r2SCAN on HSE06 geometries gives the Ca–H complex (Ca_Ga–H_i) in wurtzite gallium(III) nitride (P6_3mc, hexagonal) (charge +1, spin 1/2, about C1 symmetry, nucleus: Ga with 4 N at 1.93 to 1.95 Å, 4.69 Å from the atom with the most spin) a spin density integrated over the atom's Voronoi cell of 0.002 electrons.